Calculated properties

1. PbMgCs2S4 [I-42m, #121]: PET-OMAD-S (machine-learned potential) incompressibility 21 GPa
2. Mo4TiNb [P3m1, #156]: PET-MAD-S 1.6 (machine-learned potential) incompressibility 163 GPa